Computed values

At the PBEsol level, cubic Al4AsP3 (space group P-43m, no. 215) (remark: doubtful) shows an average high-frequency dielectric constant of 8.610 and a zero-frequency electronic refractive index (directional average) of 2.934.
At the PBE level, a (010)-oriented monoclinic HfTiO4 surface (space group Pc, no. 7) (15.0 Å thin film) shows a ⟨dNN⟩ of 1.904 angstrom, a film thickness t from the outermost nuclear positions of 14.40 angstrom and a minimum nearest-neighbour distance of 1.775 angstrom.